First-principles data

Formula & Symmetry & measured & Theory & net magnetic moment μ [μ_B/atom] \\
\hline
CaLuCuFeO$_5$ & Pmmm, no. 47 & - & r²SCAN+U & 0.00 \\
lithium aluminum disulfide (LiAlS$_2$) & P4$_1$2$_1$2, no. 92 & - & r²SCAN & 0.00 \\
TiMoGe & Pnma, no. 62 & - & r²SCAN & 0.00 \\
CaAuSi & Imm2, no. 44 & - & GGA-PBE & 0.00 \\
K2PdCl2F2 & Cmmm & - & r²SCAN & 0.00 \\
Cr2NbSbO8 & Imm2 & - & r²SCAN & 0.00 \\
Bi2HgF8 & C2/m & - & GGA-PBEsol & 0.00 \\
MgFe4Al8 & I4/mmm & - & r²SCAN & 0.00 \\
ThMnC & P42/mmc & - & GGA-PBE & 0.00 \\
EuMgPt & Pnma, no. 62 & - & r²SCAN & 2.35 \\
MnGa$_4$N$_5$ & I-4, no. 82 & - & GGA-PBE & 0.40 \\
YRuCdH$_6$ & F-43m, no. 216 & - & r²SCAN & 0.00 \\
ZrFe$_4$P$_2$ & P4$_2$/mnm, no. 136 & - & r²SCAN & 1.34 \\
trimanganese tetroxide (Mn$_3$O$_4$) & I4$_1$/amd, no. 141 & saturation moment per atom 0.264 μB (body-centred tetragonal) & HSE & 0.00 \\
Si$_3$(BO$_3$)$_4$ & P-43m, no. 215 & - & GGA-PBE & 0.00 \\
CaLu$_2$H$_6$ & I4/mmm, no. 139 & - & r²SCAN & 0.00 \\